Simulation summary

With rev-vdW-DF2, we obtain for solid Zn(C13H30N3S)2 (C13H30N3S has SMILES CC(C)(C)N=S(C)(=NC(C)(C)C)[N-]C(C)(C)C) (molecular crystal, SG C2/c, 2 f.u./primitive cell, disordered structure treated as ordered) a mean Zn-N bond length of 2.013 Å, a shortest intermolecular N-H contact of 2.45 Å, a shortest intermolecular C-H contact of 2.75 Å and a shortest intermolecular H-H contact of 2.24 Å.